Simulation summary

[Ru(C2H4NO2)(OH)(H2O)3]+ in water, octahedral, doublet, ligand bound by 1 amine N and 1 carboxyl O; ligand, in any protonation state: glycinate
functional: ωB97M-V/SMD//B3LYP-D4 with 12 explicit outer waters
total IAO charge of the explicit outer hydration shell: 0.30 e

[Co(CN)(H2O)5]+ in water, octahedral, quartet, ligand bound by 1 C; ligand, in any protonation state: cyanide
functional: ωB97M-V/SMD//B3LYP-D4 with 12 explicit outer waters
total IAO charge of the explicit outer hydration shell: 0.38 e

aqueous [Si(C3H3O4)(OH)3(H2O)] complex, trigonal bipyramidal, singlet, ligand bound by 1 carboxyl O, protonated at carboxyl O; ligand, in any protonation state: malonate
functional: ωB97M-V/SMD//B3LYP-D4 with 12 explicit outer waters
total IAO charge of the explicit outer hydration shell: 0.19 e

Co(P2O7)(H2O)4²⁻ ion in water solution, octahedral, quartet, ligand bound by 2 phosphoryl O; ligand, in any protonation state: pyrophosphate
functional: ωB97M-V/SMD//B3LYP-D4 with 12 explicit outer waters
total IAO charge of the explicit outer hydration shell: -0.47 e

[Pb(C3H4N2)(OH)(H2O)2]+ in water, seesaw, singlet, ligand bound by 1 ring N, protonated at ring N; ligand, in any protonation state: pyrazole
functional: ωB97M-V/SMD//B3LYP-D4 with 12 explicit outer waters
total IAO charge of the explicit outer hydration shell: 0.11 e

[Co(C3H4N2)(OH)(H2O)4]+ in water, octahedral, quartet, ligand bound by 1 ring N, protonated at ring N; ligand, in any protonation state: pyrazole
functional: ωB97M-V/SMD//B3LYP-D4 with 12 explicit outer waters
total IAO charge of the explicit outer hydration shell: 0.17 e

aqueous [Fe(C2H9N2)(OH)(H2O)4]³⁺, octahedral, sextet, ligand bound by 1 amine N, protonated at amine N; ligand, in any protonation state: ethylenediamine
functional: ωB97M-V/SMD//B3LYP-D4 with 12 explicit outer waters
total IAO charge of the explicit outer hydration shell: 0.64 e

aqueous [Sc(HPO4)(H2O)5]⁺, pentagonal bipyramidal, singlet, ligand bound by 2 phosphoryl O, protonated at phosphoryl O; ligand, in any protonation state: phosphate
functional: ωB97M-V/SMD//B3LYP-D4 with 12 explicit outer waters
total IAO charge of the explicit outer hydration shell: 0.48 e

[TiF2(H2O)4]+ in water, octahedral, one unpaired electron
functional: ωB97M-V/SMD//B3LYP-D4 with 12 explicit outer waters
total IAO charge of the explicit outer hydration shell: 0.46 e

[Zn(C4H4NO2)(H2O)5]+ in water, octahedral, singlet, ligand bound by 1 amide N; ligand, in any protonation state: succinimidate
functional: ωB97M-V/SMD//B3LYP-D4 with 12 explicit outer waters
total IAO charge of the explicit outer hydration shell: 0.19 e

aqueous [Ce(H3SiO4)(H2O)7]³⁺, square antiprismatic, singlet, ligand bound by 1 O, protonated at O ×3; ligand, in any protonation state: silicate
functional: ωB97M-V/SMD//B3LYP-D4 with 12 explicit outer waters
total IAO charge of the explicit outer hydration shell: 0.80 e

aqueous [Ru(C5H7O2)(OH)(H2O)3]⁺, octahedral, doublet, ligand bound by 2 carbonyl O; ligand, in any protonation state: acetylacetonate
functional: ωB97M-V/SMD//B3LYP-D4 with 12 explicit outer waters
total IAO charge of the explicit outer hydration shell: 0.23 e

[Ga(C4H5NO4)(H2O)3]+ in water, octahedral, singlet, ligand bound by 1 amine N and 2 carboxyl O; ligand, in any protonation state: L-aspartate
functional: ωB97M-V/SMD//B3LYP-D4 with 12 explicit outer waters
total IAO charge of the explicit outer hydration shell: 0.41 e

aqueous [VOF4(H2O)]²⁻, octahedral, doublet
functional: ωB97M-V/SMD//B3LYP-D4 with 12 explicit outer waters
total IAO charge of the explicit outer hydration shell: -0.41 e

aqueous [Zr(C2F3O2)(OH)3(H2O)2], octahedral, singlet, ligand bound by 1 carboxyl O; ligand, in any protonation state: trifluoroacetate
functional: ωB97M-V/SMD//B3LYP-D4 with 12 explicit outer waters
total IAO charge of the explicit outer hydration shell: 0.09 e

TiOCl3(OH)²⁻ ion in water solution, square pyramidal, singlet
functional: ωB97M-V/SMD//B3LYP-D4 with 12 explicit outer waters
total IAO charge of the explicit outer hydration shell: -0.42 e

[Cu(C2H3N)(H2O)3]+ in water, tetrahedral, singlet, ligand bound by 1 N; ligand, in any protonation state: acetonitrile
functional: ωB97M-V/SMD//B3LYP-D4 with 12 explicit outer waters
total IAO charge of the explicit outer hydration shell: 0.23 e

[VO(C6H5O2)(OH)(H2O)2]+ in water, octahedral, singlet, ligand bound by 1 phenolic O and 1 phenolic OH, protonated at coordinated phenolic O; ligand, in any protonation state: catecholate
functional: ωB97M-V/SMD//B3LYP-D4 with 12 explicit outer waters
total IAO charge of the explicit outer hydration shell: 0.54 e

[Pb(CH2N5)(H2O)4]+ in water, roughly square pyramidal, singlet, ligand bound by 1 ring N; ligand, in any protonation state: 5-aminotetrazolate
functional: ωB97M-V/SMD//B3LYP-D4 with 12 explicit outer waters
total IAO charge of the explicit outer hydration shell: 0.12 e

aqueous [Fe(C2H8N2)(H2O)4]²⁺, octahedral, quintet, ligand bound by 2 amine N; ligand, in any protonation state: ethylenediamine
functional: ωB97M-V/SMD//B3LYP-D4 with 12 explicit outer waters
total IAO charge of the explicit outer hydration shell: 0.36 e

Sn(C2O4)(OH)4²⁻ ion in water solution, octahedral, singlet, ligand bound by 2 carboxyl O; ligand, in any protonation state: oxalate
functional: ωB97M-V/SMD//B3LYP-D4 with 12 explicit outer waters
total IAO charge of the explicit outer hydration shell: -0.49 e

TiO(C2H4NO2)(OH)3(H2O)²⁻ ion in water solution, octahedral, singlet, ligand bound by 1 amine N; ligand, in any protonation state: glycinate
functional: ωB97M-V/SMD//B3LYP-D4 with 12 explicit outer waters
total IAO charge of the explicit outer hydration shell: -0.83 e

[Cr(CH3N5)(OH)(H2O)4]²⁺ in aqueous solution, octahedral, quartet, ligand bound by 1 ring N, protonated at ring N; ligand, in any protonation state: 5-aminotetrazolate
functional: ωB97M-V/SMD//B3LYP-D4 with 12 explicit outer waters
total IAO charge of the explicit outer hydration shell: 0.62 e

[Cu(C6H4N3)(H2O)4]+ in water, square pyramidal, doublet, ligand bound by 1 ring N; ligand, in any protonation state: benzotriazole
functional: ωB97M-V/SMD//B3LYP-D4 with 12 explicit outer waters
total IAO charge of the explicit outer hydration shell: 0.30 e

aqueous [InF5(H2O)]²⁻, octahedral, singlet
functional: ωB97M-V/SMD//B3LYP-D4 with 12 explicit outer waters
total IAO charge of the explicit outer hydration shell: -0.39 e

[Ce(HO2)(OH)(H2O)5]+ in water, dodecahedral, doublet, ligand bound by 1 O and 1 OH, protonated at coordinated O; ligand, in any protonation state: peroxide
functional: ωB97M-V/SMD//B3LYP-D4 with 12 explicit outer waters
total IAO charge of the explicit outer hydration shell: 0.17 e

aqueous [SnCl(OH)(H2O)2], seesaw, singlet
functional: ωB97M-V/SMD//B3LYP-D4 with 12 explicit outer waters
total IAO charge of the explicit outer hydration shell: -0.01 e

aqueous [MoF5(H2O)]⁻, octahedral, triplet
functional: ωB97M-V/SMD//B3LYP-D4 with 12 explicit outer waters
total IAO charge of the explicit outer hydration shell: -0.02 e

[CeF3(H2O)5]+ in water, DD-8 geometry, singlet
functional: ωB97M-V/SMD//B3LYP-D4 with 12 explicit outer waters
total IAO charge of the explicit outer hydration shell: 0.45 e

aqueous [Ru(NO3)2(H2O)4]⁺, octahedral, doublet, ligand bound by 2 O; ligand, in any protonation state: nitrate
functional: ωB97M-V/SMD//B3LYP-D4 with 12 explicit outer waters
total IAO charge of the explicit outer hydration shell: 0.55 e

aqueous [CeF4(H2O)4]⁻, dodecahedral, doublet
functional: ωB97M-V/SMD//B3LYP-D4 with 12 explicit outer waters
total IAO charge of the explicit outer hydration shell: -0.28 e

aqueous [TaO(C2H4NO2)(OH)2(H2O)] complex, octahedral, singlet, ligand bound by 1 amine N and 1 carboxyl O; ligand, in any protonation state: glycinate
functional: ωB97M-V/SMD//B3LYP-D4 with 12 explicit outer waters
total IAO charge of the explicit outer hydration shell: -0.07 e